Computed values

With r²SCAN with spin–orbit coupling, we obtain for RbKTeF₆ (space group #143) a spin splitting of the valence band of 5 meV, a spin-orbit-induced spin splitting in the conduction band of 66 meV and a linear spin-splitting coefficient of the conduction band of 0.30 eV Å.
With r²SCAN with spin–orbit coupling, we obtain for K2Hf(BO3)2 (space group R-3m) a spin splitting of the valence band of 0.00 meV, a spin-splitting coefficient αVB of 0.00 eV Å, a spin-orbit-induced spin splitting in the conduction band of 0.00 meV and a linear spin-splitting coefficient of the conduction band of 0.00 eV Å.